Simulation summary

r2SCAN shifted to the HSE06 gap run on YCeO2Se (Cm, #8) finished: refractive index at long wavelengths = 2.06, electronic permittivity = 4.23, refractive index at 589 nm = 2.10, birefringence at long wavelengths = 0.089, birefringence at 589 nm = 0.098, Abbe number = 31